Calculated properties

1. GaS (space group R3m), uniaxial strain ε = +3.6% along [0001]: PBEsol+D3(BJ) CBM effective mass 0.44 mₑ
2. rock-salt PbTe (space group Fm-3m): rSCAN bulk modulus B 42 GPa; vs observed: bulk modulus = 41.1 GPa (303 K)
3. TaLuCl8 (space group P2): DFT (PBEsol) (remark: doubtful) CBM effective mass 2.20 mₑ
4. Ti2NiRu (space group P4/mmm): DFT (PBEsol) density of states within about 0.2 eV of the Fermi energy 1.029 states/eV per atom, Fermi velocity averaged over the Fermi surface 2.892 10⁵ m/s
5. Ni5Pd4Fe2Mn (space group Pmm2), biaxial ε_∥ = -1.2%, (100) plane: MACE-MPA-0 (machine-learned potential) average volume per atom 12.9 Å³/atom
6. ScGe2SbTe5 (space group P3m1): GLLB-SC CBM effective mass 0.58 mₑ
7. HfSn3O8 (space group Pmm2): vdW-DF-cx CBM effective mass 0.21 mₑ
8. Mo3Nb (space group Cmmm), uniaxial strain ε = -1% along [010]: optB88-vdW average volume per atom 16.2 Å³/atom
9. Ga3Tl5 (space group C2/m): DFT (PBE) (remark: doubtful: it includes the strain energy of another functional's geometry) enthalpy of formation 0.15 eV atom⁻¹
10. In6Sb5Bi (space group P-4m2): PET-OMAD-S (machine-learned potential) lowest ω_opt(Γ) (< 0 if imaginary) 28.81 1/cm
11. InScSe3, freestanding sheet: RPBE (remark: doubtful) IP 4.83 eV
12. Ti3NbSi8 (space group Pmm2), uniaxial strain ε = +1% along [100]: DFT (PBEsol) (remark: doubtful: the average over energy may be far from the value at the Fermi level itself, and can even change the other way) density of states within about 0.4 eV of the Fermi energy 0.336 states/eV per atom